First-principles data

Q: What does scalar-relativistic ωB97M-V give for a free pair of neutral fluorine and gallium atoms (lowest electronic state found, head-on collision, by centre-of-mass energy) (remark: not checked against measurements)?
A: The distance of closest approach (at 1000 eV) is 0.408 Å and the distance of closest approach (at 3000 eV) is 0.2652 Å.